compound & symmetry & functional & result \\
\hline
orthorhombic Mg$_{2}$CdS$_{2}$Te & Cmc2$_{1}$, No. 36 & DFT-HSE06 & d$_{max}$ from Te to its first coordination shell 2.827 angstrom \\
trigonal calcium scandium palladium arsenide (CaScPd$_{2}$As$_{2}$) & P$\bar{3}$m1, No. 164 & DFT-PBEsol & mass density 6.666 g/cc; average distance from each atom to its closest neighbor 2.663 angstrom; lattice parameter a 4.325 angstrom; c-axis length 6.885 angstrom; average distance from the Sc site to its 12 nearest neighbors 2.881 angstrom \\